Formula & Symmetry & Method & Result \\
\hline
AuBaS₆ & P1̄ & HSE06 & theoretical electronic band gap 0.58 eV \\
Au₃CuBa₄ & Pmm2 & r2SCAN & total DOS at the Fermi energy calculated with SOC 0.74 per eV per atom \\